Simulation summary

[DFT-r2SCAN] ZrSi₂ (space group Cmcm, #63), nickel diffusion by exchange with a vacancy, on Si's site, paired with a vacancy of Si, axes c < a < b, rich limits set by the pure elements or spontaneous vacancies, ignoring other compounds (remark: this method missed its lab check; diffusion in real samples may be far faster): activation energy of diffusion with equilibrium vacancies (Zr-rich) = 1.41 eV, activation energy of diffusion with equilibrium vacancies (Si-rich) = 2.20 eV